## monoclinic LiCl₂F₈ (C2/c, No. 15)
r2SCAN+rVV10 results
ωp: 0.59 eV
r.m.s. Fermi speed: 0.87 ×10⁵ m/s
ρ·λ: 126 ×10⁻¹⁶ Ω m²
minimum plasma energy ħω_p: 0.55 eV
largest principal plasma frequency: 0.64 eV
resistivity–mean free path product along the best axis: 107 ×10⁻¹⁶ Ω m²

## monoclinic GaCu₂Te₂S (Cc, No. 9)
DFT (r2SCAN) results
ωp: 2.57 eV
r.m.s. Fermi speed: 3.71 ×10⁵ m/s
ρ·λ: 30.0 ×10⁻¹⁶ Ω m²
minimum plasma energy ħω_p: 2.28 eV
largest principal plasma frequency: 2.78 eV
resistivity–mean free path product along the best axis: 26.2 ×10⁻¹⁶ Ω m²

## tetragonal Cu₂PdZr₃ (P4/mmm, No. 123)
DFT (r2SCAN) results
ωp: 3.74 eV
r.m.s. Fermi speed: 3.63 ×10⁵ m/s
ρ·λ: 13.6 ×10⁻¹⁶ Ω m²
minimum plasma energy ħω_p: 2.85 eV
largest principal plasma frequency: 4.12 eV
resistivity–mean free path product along the best axis: 11.8 ×10⁻¹⁶ Ω m²

## CaHfSb (P4/nmm)
r2SCAN+rVV10 results
ωp: 2.88 eV
r.m.s. Fermi speed: 5.37 ×10⁵ m/s
ρ·λ: 32.3 ×10⁻¹⁶ Ω m²
minimum plasma energy ħω_p: 0.85 eV
largest principal plasma frequency: 3.47 eV
resistivity–mean free path product along the best axis: 22.1 ×10⁻¹⁶ Ω m²

## orthorhombic Ir₂NbTi₃ (Cmmm, No. 65)
DFT (r2SCAN) results
ωp: 4.27 eV
r.m.s. Fermi speed: 4.87 ×10⁵ m/s
ρ·λ: 14.0 ×10⁻¹⁶ Ω m²
minimum plasma energy ħω_p: 3.38 eV
largest principal plasma frequency: 4.94 eV
resistivity–mean free path product along the best axis: 9.88 ×10⁻¹⁶ Ω m²

## tetragonal TiMgSc (P4/nmm, No. 129)
DFT (r2SCAN) results
ωp: 2.26 eV
r.m.s. Fermi speed: 2.43 ×10⁵ m/s
ρ·λ: 28.4 ×10⁻¹⁶ Ω m²
minimum plasma energy ħω_p: 1.73 eV
largest principal plasma frequency: 2.49 eV
resistivity–mean free path product along the best axis: 24.7 ×10⁻¹⁶ Ω m²

## Sc6Pd2In (Immm)
DFT (r2SCAN) results
ωp: 1.46 eV
r.m.s. Fermi speed: 1.54 ×10⁵ m/s
ρ·λ: 39.7 ×10⁻¹⁶ Ω m²
minimum plasma energy ħω_p: 1.30 eV
largest principal plasma frequency: 1.65 eV
resistivity–mean free path product along the best axis: 31.8 ×10⁻¹⁶ Ω m²

## tetragonal AlZnPt₂ (P4/mmm, No. 123)
DFT (r2SCAN) results
ωp: 7.52 eV
r.m.s. Fermi speed: 12.3 ×10⁵ m/s
ρ·λ: 11.2 ×10⁻¹⁶ Ω m²
minimum plasma energy ħω_p: 6.27 eV
largest principal plasma frequency: 9.55 eV
resistivity–mean free path product along the best axis: 6.99 ×10⁻¹⁶ Ω m²

## orthorhombic SnAu₃Sr₄ (Pmm2, No. 25)
DFT (r2SCAN) results
ωp: 3.14 eV
r.m.s. Fermi speed: 4.16 ×10⁵ m/s
ρ·λ: 24.1 ×10⁻¹⁶ Ω m²
minimum plasma energy ħω_p: 2.24 eV
largest principal plasma frequency: 3.90 eV
resistivity–mean free path product along the best axis: 16.1 ×10⁻¹⁶ Ω m²

## La2Pt3ZnGa4 (P-4m2)
DFT (r2SCAN) results
ωp: 4.34 eV
r.m.s. Fermi speed: 4.97 ×10⁵ m/s
ρ·λ: 13.8 ×10⁻¹⁶ Ω m²
minimum plasma energy ħω_p: 2.57 eV
largest principal plasma frequency: 4.99 eV
resistivity–mean free path product along the best axis: 10.6 ×10⁻¹⁶ Ω m²

## monoclinic Pd₂Ba₃Sb₄ (C2/m, No. 12)
r2SCAN+rVV10 results
ωp: 2.40 eV
r.m.s. Fermi speed: 4.10 ×10⁵ m/s
ρ·λ: 36.3 ×10⁻¹⁶ Ω m²
minimum plasma energy ħω_p: 1.61 eV
largest principal plasma frequency: 3.15 eV
resistivity–mean free path product along the best axis: 22.5 ×10⁻¹⁶ Ω m²

## monoclinic Bi₂In₂Au₂Pt (C2/m, No. 12)
r2SCAN+rVV10 results
ωp: 5.11 eV
r.m.s. Fermi speed: 8.77 ×10⁵ m/s
ρ·λ: 17.2 ×10⁻¹⁶ Ω m²
minimum plasma energy ħω_p: 4.22 eV
largest principal plasma frequency: 5.88 eV
resistivity–mean free path product along the best axis: 13.8 ×10⁻¹⁶ Ω m²

## cubic Rh₂Ce (Fd3̄m, No. 227)
DFT (r2SCAN) results
ωp: 2.78 eV
r.m.s. Fermi speed: 2.00 ×10⁵ m/s
ρ·λ: 16.3 ×10⁻¹⁶ Ω m²
degree of transport spin polarisation: -27 %

## tetragonal Ga₃Zn₄Ca₂Ge (P4̄m2, No. 115)
DFT (r2SCAN) results
ωp: 5.52 eV
r.m.s. Fermi speed: 8.24 ×10⁵ m/s
ρ·λ: 14.0 ×10⁻¹⁶ Ω m²
minimum plasma energy ħω_p: 4.32 eV
largest principal plasma frequency: 6.03 eV
resistivity–mean free path product along the best axis: 12.0 ×10⁻¹⁶ Ω m²

## La6Sc2Mg (C2/m)
DFT (r2SCAN) results
ωp: 2.13 eV
r.m.s. Fermi speed: 2.10 ×10⁵ m/s
ρ·λ: 24.5 ×10⁻¹⁶ Ω m²
minimum plasma energy ħω_p: 1.59 eV
largest principal plasma frequency: 2.81 eV
resistivity–mean free path product along the best axis: 14.6 ×10⁻¹⁶ Ω m²

## tetragonal GaIn₂ (I4/mcm, No. 140)
DFT (r2SCAN) results
ωp: 8.55 eV
r.m.s. Fermi speed: 13.1 ×10⁵ m/s
ρ·λ: 9.11 ×10⁻¹⁶ Ω m²
minimum plasma energy ħω_p: 8.44 eV
largest principal plasma frequency: 8.75 eV
resistivity–mean free path product along the best axis: 8.75 ×10⁻¹⁶ Ω m²

## monoclinic BiAg₅Se₆ (C2/m, No. 12)
DFT (r2SCAN) results
ωp: 3.06 eV
r.m.s. Fermi speed: 4.40 ×10⁵ m/s
ρ·λ: 24.7 ×10⁻¹⁶ Ω m²
minimum plasma energy ħω_p: 1.72 eV
largest principal plasma frequency: 3.61 eV
resistivity–mean free path product along the best axis: 18.5 ×10⁻¹⁶ Ω m²

## BaCa3Mg2 (P4/mmm)
DFT (r2SCAN) results
ωp: 3.21 eV
r.m.s. Fermi speed: 4.41 ×10⁵ m/s
ρ·λ: 23.6 ×10⁻¹⁶ Ω m²
minimum plasma energy ħω_p: 2.16 eV
largest principal plasma frequency: 3.62 eV
resistivity–mean free path product along the best axis: 19.8 ×10⁻¹⁶ Ω m²

## monoclinic SnPdCa₄ (C2/c, No. 15)
DFT (r2SCAN) results
ωp: 1.97 eV
r.m.s. Fermi speed: 2.96 ×10⁵ m/s
ρ·λ: 40.3 ×10⁻¹⁶ Ω m²
minimum plasma energy ħω_p: 1.70 eV
largest principal plasma frequency: 2.19 eV
resistivity–mean free path product along the best axis: 34.2 ×10⁻¹⁶ Ω m²

## Y3Pt4In4 (Immm)
DFT (r2SCAN) results
ωp: 3.78 eV
r.m.s. Fermi speed: 4.67 ×10⁵ m/s
ρ·λ: 18.1 ×10⁻¹⁶ Ω m²
minimum plasma energy ħω_p: 2.86 eV
largest principal plasma frequency: 4.77 eV
resistivity–mean free path product along the best axis: 11.1 ×10⁻¹⁶ Ω m²

## orthorhombic La₄BaS₆ (Cmcm, No. 63)
r2SCAN+rVV10 results
ωp: 2.26 eV
r.m.s. Fermi speed: 4.12 ×10⁵ m/s
ρ·λ: 42.3 ×10⁻¹⁶ Ω m²
minimum plasma energy ħω_p: 0.45 eV
largest principal plasma frequency: 2.93 eV
resistivity–mean free path product along the best axis: 25.5 ×10⁻¹⁶ Ω m²

## LaGaBi2 (P4/mmm)
r2SCAN+rVV10 results
ωp: 6.44 eV
r.m.s. Fermi speed: 8.56 ×10⁵ m/s
ρ·λ: 11.0 ×10⁻¹⁶ Ω m²
minimum plasma energy ħω_p: 4.37 eV
largest principal plasma frequency: 7.26 eV
resistivity–mean free path product along the best axis: 9.07 ×10⁻¹⁶ Ω m²

## Nb6VNi (I4/mmm)
DFT (r2SCAN) results
ωp: 3.89 eV
r.m.s. Fermi speed: 3.35 ×10⁵ m/s
ρ·λ: 12.1 ×10⁻¹⁶ Ω m²
minimum plasma energy ħω_p: 2.97 eV
largest principal plasma frequency: 4.28 eV
resistivity–mean free path product along the best axis: 10.2 ×10⁻¹⁶ Ω m²

## Sc4GaSe2S (P2/m)
DFT (r2SCAN) results
ωp: 3.60 eV
r.m.s. Fermi speed: 5.05 ×10⁵ m/s
ρ·λ: 20.3 ×10⁻¹⁶ Ω m²
minimum plasma energy ħω_p: 3.24 eV
largest principal plasma frequency: 3.78 eV
resistivity–mean free path product along the best axis: 17.9 ×10⁻¹⁶ Ω m²